Calculated properties

Within LAK on r2SCAN geometries, a Ga atom (bonded to 4 O at 1.80 to 1.89 Å) (the lower in coupling of 2 such) in amorphous InGaZnO4 (cooled at 270 K/ps) (defect-free, quenched sample 5) (remark: such values missed their lab check; a learned potential made the glass) is found to have a ⁷¹Ga NMR quadrupolar coupling parameter C_Q of 16.0 MHz.